C$_{2}$H$_{3}$N$_{5}$O$_{2}$ in P2$_{1}$2$_{1}$2$_{1}$ / r2SCAN+rVV10 / formation enthalpy: 0.04 eV atom⁻¹